Calculated properties

Within r²SCAN, W in an interstitial position in GaAs (gallium(III) arsenide) (net spin moment: 3 μB for charge +3, 2 μB for charge +2) (remark: one charge would lose its carrier to a band; such barriers missed their lab check, and real ones can be far lower) is found to have a Marcus capture barrier (electron capture at charge +3) of 1.57 eV, a classical capture barrier from the configuration-coordinate curves (hole capture at charge +2) of 0.15 eV and a Marcus capture barrier (hole capture at charge +2) of 0.15 eV.
Cl diffusion along the coincidence interface of Rh(111) with N-terminated WC-type TaN(0001) (matched at 16:13 surface cells, rotated by 13.9°, TaN strained by 1.5% and 1.5%) was studied in RPBE (remark: the same calculation in r2SCAN missed its lab check; an idealized interface), where its energy of the substitutional Cl above the most stable state of Cl there equals 0.23 eV and its energy of the pair of substitutional Cl and a vacancy on Rh sites above the most stable state of Cl there equals 0.00 eV.